Crystal & System & Functional & Remark & Result \\
\hline
NH2* → NH* + H* on Co/Si-terminated CoSi(100) & - & r2SCAN+rVV10//rev-vdW-DF2 & the same calculation in rev-vdW-DF2 missed its lab check; the energy of spin polarization is rev-vdW-DF2's; the slab's lower magnetic state isn't used & intrinsic activation energy of the surface step, from the adsorbed reactant 1.61 eV \\
reaction AlCpI2* → AlI2* + (Cp)* on Al/Co-terminated CoAl(110) & - & rev-vdW-DF2 & this method puts whole depositions too far uphill; a bond is so stretched that an adsorbate may be little more than its pieces; close to its periodic image, so may depend on the cell's size & ΔrE for separately adsorbed species 0.35 eV \\
gaseous [Mo(OH)4]2 & - & ωB97M-V//PBE0-D3(BJ) & a ground state's spin is unsure & energy of the broken-symmetry singlet relative to the quintet 0.0 kJ/mol \\
[Ti(C6H5O7)(OH)(H2O)2] in water & distorted octahedral, singlet, ligand bound by 1 alcohol O and 2 carboxyl O, protonated at carboxyl O; ligand, in any protonation state: citrate & ωB97M-V/SMD//B3LYP-D4 with no outer waters & - & IAO charge on Ti 1.50 e; intrinsic atomic orbital charge on the citrate ligand -1.57 e; mean IAO charge of the aqua ligands 0.18 e; hydroxo ligand charge q(OH) from IAO population analysis -0.29 e; partial charge on the most positive H atom from intrinsic atomic orbital analysis 0.449 e \\